With vdW-DF-cx, we obtain for BaIrSbO6 (P312) (remark: doubtful: it includes the strain energy of another functional's geometry) a ΔEf of -1.67 eV/atom.
With r2SCAN+rVV10, we obtain for AgCu5Zn4 (P4/mmm) a ΔEf of -0.07 eV/atom.
When FeF2 (tetragonal, P42/mnm) is measured, the formation enthalpy is -707.1 kJ/mol (298 K). With r²SCAN, we obtain for FeF2 (Pbcn) (remark: not the ground state) a ΔEf of -2.29 eV/atom.
Calculations on YLa4Se5 (I4/mmm) with PET-OMAD-S (machine-learned potential) yield a ΔEf of -1.86 eV/atom.
With PET-OMat-S (machine-learned potential), we obtain for NiCo6Ti5 (Immm) a ΔEf of -0.38 eV/atom.
Calculations on Ga3PdLa3Ge2 (P-62m) with r2SCAN+SOC (remark: doubtful: it includes the strain energy of another functional's geometry) yield a ΔEf of -0.82 eV/atom.
With rMS-RPBEl, we obtain for ordered Hf0.5Zr0.5O2 (Pmn21) (remark: doubtful: it includes the strain energy of another functional's geometry) a ΔEf of -3.22 eV/atom.
With HSE, we obtain for Ge4S2SeTe (R3m) a ΔEf of -0.11 eV/atom.